Simulation summary

SrCuSbS3 (Pbam); HSE06 hybrid DFT; calculated minimum direct energy gap 2.01 eV; calculated band-gap energy (incl. SOC) 1.99 eV; calculated smallest same-k valence-to-conduction gap with SOC 1.99 eV
tetragonal YCeNa2F8 (I-4m2); r2SCAN+U; calculated minimum direct energy gap 2.00 eV